Computed values

bare (001)-oriented monoclinic HfO<sub>2</sub> surface, ordered monolayer of the carboxylic acid C12H24O3 (R-COOH → RCOO* + H*, R = 11-hydroxyundecyl, H* on a surface anion), Γ = 2.53 molecules nm⁻², 2/cell | rev-vdW-DF2 (remark: includes a rearrangement of the surface) | number of gauche defects in the chains 0 per cell | average number of bonds formed with the substrate 2 per molecule | average adsorbate–substrate bond length d(O–Hf) 2.17 Å
hydroxylated rutile SnO2(110), with 4.7 terminal OH and 4.7 bridging OH per nm², ordered monolayer of the aminosilane C8H21NSi (O-H* + R-SiMe2(NMe2) → O-SiMe2R* + HNMe2, R = butyl), Γ = 3.11 molecules nm⁻², 2/cell | rev-vdW-DF2 (remark: sensitive to the slab's thickness) | number of gauche defects in the chains 0 per cell | average number of bonds formed with the substrate 1 per molecule | average adsorbate–substrate bond length d(Si–O) 1.72 Å
clean palladium (111) surface, ordered monolayer of the carboxylic acid C19H38O2 (R-COOH → RCOO* + ½ H2, R = octadecyl), Γ = 4.36 molecules nm⁻², 2/cell | rev-vdW-DF2 (remark: r2SCAN+rVV10's magnetism here may be an artefact) | number of gauche defects in the chains 0 per cell | average number of bonds formed with the substrate 2 per molecule | average adsorbate–substrate bond length d(O–Pd) 2.10 Å
clean silver (111) surface, ordered monolayer of the phosphonic acid C8H19O3P (R-PO(OH)2 → RPO3* + H2, R = octyl), Γ = 3.97 molecules nm⁻², 2/cell | rev-vdW-DF2 | number of gauche defects in the chains 0 per cell | average number of bonds formed with the substrate 4.5 per molecule | average adsorbate–substrate bond length d(O–Ag) 2.29 Å
clean nickel (111) surface, ordered monolayer of the phosphonic acid C12H27O3P (R-PO(OH)2 → RPO3* + H2, R = dodecyl), Γ = 3.21 molecules nm⁻², 1/cell | rev-vdW-DF2 | number of gauche defects in the chains 0 per cell | average number of bonds formed with the substrate 4 per molecule | average adsorbate–substrate bond length d(O–Ni) 1.99 Å
clean iridium (111) surface, ordered monolayer of the phosphonic acid C18H39O3P (R-PO(OH)2 → RPO3H* + ½ H2, R = octadecyl), Γ = 3.93 molecules nm⁻², 1/cell | rev-vdW-DF2 | number of gauche defects in the chains 0 per cell | average number of bonds formed with the substrate 2 per molecule | average adsorbate–substrate bond length d(O–Ir) 2.17 Å
bare WC(0001), ending in W, ordered monolayer of the thiol C10H5F17S (R-SH → RS* + ½ H2, R = 1H,1H,2H,2H-perfluorodecyl), Γ = 2.73 molecules nm⁻², 1/cell | rev-vdW-DF2 | number of gauche defects in the chains 1 per cell | average number of bonds formed with the substrate 3 per molecule | average adsorbate–substrate bond length d(S–W) 2.42 Å
clean rutile TiO<sub>2</sub> (110) surface, ordered monolayer of the alcohol C8H18O (R-OH → RO* + H*, R = octyl, H* on a surface anion), Γ = 2.61 molecules nm⁻², 1/cell | rev-vdW-DF2 (remark: sensitive to the slab's thickness) | number of gauche defects in the chains 0 per cell | average number of bonds formed with the substrate 1 per molecule | adsorbate oxygen to surface titanium bond length 1.84 Å